Calculated properties

* 4H-SiC(000-1)–MgIn interface: DFT-r2SCAN specific interface energy γi 1.38 J/m²
* aluminum antimonide (001)–Hf5Sn3 interface: DFT-r2SCAN specific interface energy γi 0.59 J/m²
* c-BN(110)–platinum ditelluride interface: DFT-r2SCAN specific interface energy γi 2.99 J/m²
* Er3Si5 on Si(110), with segregated Ba: DFT-r2SCAN specific interface energy γi 0.24 J/m²
* InAlAs2(110)–thallium interface: DFT-r2SCAN specific interface energy γi 0.51 J/m²
* 3C-SiC(001)–Ta2Ni interface: DFT-r2SCAN specific interface energy γi 1.65 J/m²
* 6H-SiC(000-1)–PtTe interface: DFT-r2SCAN specific interface energy γi 0.67 J/m²
* silicon(111)–yttrium dihydride interface: DFT-r2SCAN specific interface energy γi -0.07 J/m²
* aluminum nitride (10-10)–NbIr interface: DFT-r2SCAN specific interface energy γi 2.31 J/m²
* aluminum antimonide (001)–Pd2B interface: DFT-r2SCAN specific interface energy γi 0.12 J/m²
* gallium phosphide (001)–titanium monosilicide interface: DFT-r2SCAN specific interface energy γi 0.67 J/m²
* silicon(001)–dihafnium silicide interface, with interfacial O: DFT-r2SCAN specific interface energy γi 0.17 J/m²